Calculated properties

Formula, Symmetry, System, Method, Result
Mg3Cs4H10, "Cmce, orthorhombic", "K(Cs), at (0, 0.05, 0.36), Wyckoff 8f", r2SCAN with HSE06 band edges, ε(+2/0) − E_v 1.25 eV; E_c − ε(+2/0) 3.02 eV
(001) Mo3KCsO10 surface, "P-1, triclinic", "O-terminated, with Cs beneath, from the bulk band edges", HSE06 hybrid DFT, electron affinity (EA) 2.8 eV